{"compound": "gas-phase dissociative ionization e⁻ + SnCl4(PMe3) → SnCl3(PMe3)⁺ + Cl + 2 e⁻", "method": "r²SCAN-D4//ωB97X-D3(BJ)", "remark": "not checked against measurements", "thermochemical onset at 0 K [eV]": 9.65}
{"compound": "ZnInGaO4", "space_group": "R3m", "system": "Al on In's site", "method": "r2SCAN meta-GGA", "remark": "this charge state isn't settled", "nearest-neighbour Al–O distance, charge state 0 [Å]": 1.97, "Δr(Al) from the lattice site, q = 0 [Å]": 0.02}